First-principles data

Formula	Space group	System	Functional	Result
CaAl2As2O7	R32	(10-14) slab, O termination above Al, O and O	r²SCAN	outer atoms move out from slab middle (O) -0.05 Å
TlSe-type InGaTe2	I4/mcm	(100) surface, ending in Te over InGa	r2SCAN+rVV10	outer atoms move out from slab middle (Te) -0.04 Å
pyrochlore calcium pyrotantalate	-	(110) slab, half a plane of O termination above half a plane of CaTa, half a plane of O and CaTaO3	r²SCAN	outer atoms move out from slab middle (O) -0.04 Å
copper(II) hexafluoroantimonate	P-1	(001) slab, F termination above F and SbF	r2SCAN+rVV10	outer atoms move out from slab middle (F) 0.01 Å
K2NiF4-type calcium orthogermanate	-	(110) slab, half a plane of O termination above Ca2GeO2	r²SCAN	outer atoms move out from slab middle (O) -0.23 Å
TiPd6In	P4/mmm	(101) surface, ending in half a plane of PdIn over 2 Pd	r²SCAN	outer atoms move out from slab middle (Pd) -0.17 Å; outer atoms move out from slab middle (In) -0.13 Å
InGeTaS5	P-1	(102) slab, GeS2 termination above S	r²SCAN	outer atoms move out from slab middle (Ge) -0.92 Å
ZnScRhO4	Imma	(110) slab, half a plane of Zn termination above 2 O	r²SCAN	outer atoms move out from slab middle (Zn) -0.90 Å
CsCl-type barium telluride	-	(110) slab, BaTe termination above BaTe	r2SCAN+rVV10	outer atoms move out from slab middle (Ba) -0.12 Å; outer atoms move out from slab middle (Te) 0.01 Å
Y2Mn2O7	Fd-3m	(211) slab, half a plane of YMn termination above 2 O	r2SCAN+U	outer atoms move out from slab middle (Y) -0.34 Å; outer atoms move out from slab middle (Mn) -0.70 Å
Cd2TeS	I-42d	(001) surface, ending in half a plane of Cd over TeS	r2SCAN+rVV10	outer atoms move out from slab middle (Cd) -1.33 Å
RhIn2	P4/mmm	(111) slab, RhIn2 termination above RhIn2	r²SCAN	outer atoms move out from slab middle (In) 0.20 Å; outer atoms move out from slab middle (Rh) -0.14 Å
Ba4Mg(CN2)4F2	P21/c	(010) slab, half a plane of N termination above 2 Ba	r²SCAN	outer atoms move out from slab middle (N) -0.43 Å
Sr2AlSbO6	Fm-3m	(111) surface, ending in half a plane of Al over SrO3	r²SCAN	outer atoms move out from slab middle (Al) -0.62 Å
BaLaAlTe4	P21/m	(001) slab, Ba termination above Te	r2SCAN+rVV10	outer atoms move out from slab middle (Ba) -0.35 Å
two-layer pseudowollastonite (calcium metasilicate)	-	(11-1) slab, Ca termination above O, SiO, O and Ca	r²SCAN	outer atoms move out from slab middle (Ca) -0.82 Å